First-principles data

formula, space group, method, remark, result
Br6Cu2Sn, R-3, r2SCAN+rVV10, -, "lattice contribution to the thermal conductivity at 300 K, maximized over direction (Boltzmann equation, r2SCAN functional) 1.10 W/(m·K)"
V13Re2, P-1, r²SCAN, the magnetic order is undecided, total magnetic moment per atom 0.1 μB per atom
BiN2U2, I4/mmm, r²SCAN, -, density 12.12 g cm⁻³; energy above the convex hull of competing phases -122 meV per atom; energy of cohesion 5.97 eV/atom; DOS at EF 0.58 per eV per atom
N3Sc2Zr, C2/m, r²SCAN, -, shear modulus μ 175 GPa; modulus of elasticity 418 GPa